First-principles data

1. triclinic SmBiMoO<sub>5</sub> (space group P-1, no. 2): r2SCAN+rVV10 formation energy -2.40 eV per atom
2. cubic Rb<sub>3</sub>OI (space group Pm-3m, no. 221): r²SCAN formation energy -1.36 eV per atom
3. monoclinic LiBe<sub>4</sub>In<sub>4</sub>Al<sub>5</sub>Si<sub>6</sub>N<sub>20</sub> (space group Pc, no. 7): r²SCAN formation energy -1.14 eV per atom
4. monoclinic SiB<sub>5</sub>C (space group Cm, no. 8): r²SCAN formation energy -0.03 eV per atom